First-principles data

Within AM05, HfSiO₄ [Cmmm] ((001) in-plane biaxial strain of +2.4%) is found to have a lowest optical phonon at the zone centre (negative if imaginary) of 172.9 cm⁻¹.
Within PET-OMat-S (machine-learned potential), Ta₂SiS [Amm2] is found to have a lowest optical phonon at the zone centre (negative if imaginary) of -70.33 cm⁻¹.
Within PET-OMat-S (machine-learned potential), HfZrGe₂O₈ [P422] is found to have a lowest optical phonon at the zone centre (negative if imaginary) of 129.8 cm⁻¹.
Within PET-OMat-S (machine-learned potential), 4H-SiC [P6₃mc] (uniaxial [0001] strain of -2.4%) is found to have a lowest optical phonon at the zone centre (negative if imaginary) of 192.3 cm⁻¹.
Within PBEsol, TiHfSi [P6₃/mmc] ((0001) in-plane biaxial strain of +1.2%) is found to have a lowest optical phonon at the zone centre (negative if imaginary) of 109.4 cm⁻¹.
Within MEAM (force field), Mn3Fe9Co4 [Pmmm] is found to have a lowest optical phonon at the zone centre (negative if imaginary) of 81.37 cm⁻¹.
Within r2SCAN, CaF2-type NiSi₂ is found to have a lowest optical phonon at the zone centre (negative if imaginary) of 318.1 cm⁻¹.
Within MACE-MPA-0 (machine-learned potential), LiAgGeO₃ [Pmm2] is found to have a lowest optical phonon at the zone centre (negative if imaginary) of 34.10 cm⁻¹.
Within PBEsol, PbZnO2 [P4/nmm] (+2% biaxial strain in the (001) plane) is found to have a lowest optical phonon at the zone centre (negative if imaginary) of -55.08 cm⁻¹.
Within PET-OMat-S (machine-learned potential), TaRe [Cmmm] (uniaxial [010] strain of +0.5%) is found to have a lowest optical phonon at the zone centre (negative if imaginary) of 133.5 cm⁻¹.
Within MACE-MPA-0 (machine-learned potential), CoNiPbS₄ [Cm] is found to have a lowest optical phonon at the zone centre (negative if imaginary) of 50.19 cm⁻¹.
AlN [P6₃mc] (lattice fixed to that of NbN) was studied in r2SCAN, where its lowest optical phonon at the zone centre (negative if imaginary) equals 59.54 cm⁻¹.
Within PBE, GaAlAsSb [Pmm2] (-1% biaxial strain in the (001) plane) is found to have a lowest optical phonon at the zone centre (negative if imaginary) of 64.73 cm⁻¹.
SnCdSe2 [P4/mmm] was studied in r2SCAN, where its lowest optical phonon at the zone centre (negative if imaginary) equals 39.10 cm⁻¹.
ZrSi₅C₃Ge₃ [P3m1] was studied in SevenNet-0 (machine-learned potential), where its lowest optical phonon at the zone centre (negative if imaginary) equals 32.77 cm⁻¹.
Within CHGNet 0.3.0 (machine-learned potential), La₂FeAlO₆ [P4/mmm] is found to have a lowest optical phonon at the zone centre (negative if imaginary) of -88.74 cm⁻¹.
Within MACE-MPA-0 (machine-learned potential), InS [Pnnm] (remark: doubtful: it relaxed to a cell whose proportions differ from the given one's by over 8%) is found to have a lowest optical phonon at the zone centre (negative if imaginary) of 41.30 cm⁻¹.
Within PBEsol, ordered In₀.₅Ga₀.₅Te [I4/mcm] (uniaxial [001] strain of +0.8%) is found to have a lowest optical phonon at the zone centre (negative if imaginary) of -43.37 cm⁻¹.
SrAu₅ [P6/mmm] (uniaxial [0001] strain of -0.75%) was studied in PET-OMat-S (machine-learned potential), where its lowest optical phonon at the zone centre (negative if imaginary) equals 36.51 cm⁻¹.
Within LDA, SMoO6 [P4212] is found to have a lowest optical phonon at the zone centre (negative if imaginary) of -481.6 cm⁻¹.
Within LDA, wurtzite InN [P63mc] is found to have a lowest optical phonon at the zone centre (negative if imaginary) of 85.29 cm⁻¹.
LiGaS₂ [R3̄m] was studied in PBEsol (remark: doubtful), where its lowest optical phonon at the zone centre (negative if imaginary) equals 145.8 cm⁻¹.
hexagonal GaInO3 [P63/mmc] was studied in LDA, where its lowest optical phonon at the zone centre (negative if imaginary) equals 84.94 cm⁻¹, its mean electronic relative permittivity equals 4.477 and its long-wavelength refractive index (mean over directions) equals 2.116.
MgHgS2 [R3m] (-3% biaxial strain in the (0001) plane) was studied in r2SCAN, where its lowest optical phonon at the zone centre (negative if imaginary) equals 42.39 cm⁻¹.